{"formula": "VTiC2", "sg": "#123", "xc": "hybrid DFT (HSE06)", "remark": "doubtful: it includes the strain energy of another functional's geometry", "energy of mixing from TiC and VC in the Fm-3m structure [meV/atom]": 19.50}